Computed values

1. β-Si$_{3}$N$_{4}$(0001) covered with NH$_{2}$ (6.0 nm⁻²) and NH (6.0 nm⁻²), band of the antisymmetric N-H stretch of weakly hydrogen-bonded NH2 bonded to Si (4 modes per cell) at the reacting site before the step N-MoF5* + N2H4 → N-MoF4(NHNH2)* + HF (earlier: MoF6 binds at N-H and loses F as HF; one surface proton had also moved), lateral cell size 1.5 nm²: r²SCAN+rVV10 (remark: such values missed their lab check in r2SCAN+rVV10) intensity-weighted mean harmonic frequency 3611 cm⁻¹, ω$_{harm}$ (D in place of H) 2661 cm⁻¹
2. diamond cubic Si [Fd-3m], interstitial C next to interstitial O, charge 0, Cs symmetry, local vibrational mode: the 2nd highest of 5: r²SCAN vibrational frequency in the harmonic approximation 872 cm⁻¹, harmonic frequency calculated in the 64-atom host supercell with one k-point 863 cm⁻¹, ω$_{harm}$ (¹²C → ¹³C at the defect's C) 848 cm⁻¹
3. a-SiO$_{2}$ terminated by OH at an areal density of 4.1 nm⁻², gain peak (mostly the antisymmetric C-H stretch of CH3 bonded to O; the lower in wavenumber of 2 such) in the infrared difference spectrum (after less before, reacting groups only, field normal to the surface, 20 cm-1 line width) of the step O-H* + SiPh(OMe)3 → O-SiPh(OMe)2* + MeOH, lateral cell size 1.5 nm²: r²SCAN+rVV10 (remark: such values missed their lab check in r2SCAN+rVV10; one small patch, and a learned potential made the glass; the product may have lower forms) vibrational frequency in the harmonic approximation 3063 cm⁻¹
4. 4H-carborundum, complex of Ga at the Si position and the H interstitial, 4H polytype, charge 0, C1 symmetry, local vibrational mode: the 3rd highest of 3, a bend or wag of H across its bond to C, in a phonon gap: r²SCAN (remark: its lab check passed, but had no case like this) vibrational frequency in the harmonic approximation 667 cm⁻¹
5. HfO2 [Pca21], Si on Hf's site next to interstitial H, charge -1, C1 symmetry, local vibrational mode: the highest of 6, mainly a stretch of Si-H: HSE06 at r²SCAN's lattice vibrational frequency in the harmonic approximation 2736 cm⁻¹
6. alpha-Al2O3 [R-3c], interstitial H next to interstitial O, charge +1, C1 symmetry, local vibrational mode: the highest of 4, mainly a stretch of O-H: PBEsol at r²SCAN's lattice (remark: rough, as the stretch pulls hard on its neighbours) harmonic frequency calculated in the 80-atom host supercell with one k-point 1899 cm⁻¹